Simulation summary

We ran DFT-HSE06 on Bi replacing C (Bi(C)) in B4C in Cm (on the 2a site with 6 B neighbours at a mean 1.74 Å) and found that its shortest Bi–B bond length, q = +1 is 1.96 Å, its displacement of Bi from the lattice site in charge state +1 is 0.37 Å, its shortest Bi–B bond length, q = -1 is 2.01 Å and its displacement of Bi from the lattice site in charge state -1 is 0.44 Å.